{"formula": "monoclinic Sc5CCl8", "sg": "C2/m", "xc": "r2SCAN", "ρ(300 K) for 8 nm × 8 nm wire (r2SCAN, SOC-corrected where applicable) [uOhm cm]": 39.2, "electron transport relaxation time τtr at 300 K (Drude model, r2SCAN, incl. any SOC correction) [fs]": 13.2, "ρph(77 K) from Ziman's formula (r2SCAN, with any SOC correction) [uOhm cm]": 14.10, "ħω_p (r2SCAN, incl. any SOC correction) [eV]": 1.93, "relative temperature coefficient of the electron-phonon resistivity, d(ln ρ)/dT, at 300 K [% per K]": 0.376, "r2SCAN electrical resistivity anisotropy ratio (max/min, including any SOC correction)": 82.47}
{"formula": "VMoO5", "sg": "P4/n", "xc": "r²SCAN+U+rVV10", "net spin moment [Bohr magnetons per atom]": 0.0}
{"formula": "triclinic Fe13Si2(1-21) slab", "sg": "P-1", "xc": "r2SCAN", "surface energy σ [J m⁻²]": 2.4}
{"formula": "C49 titanium disilicide(130) slab", "xc": "r2SCAN", "vacuum work function [eV]": 4.3, "lab value": "TiSi2 (Fddd): work function = 4 eV"}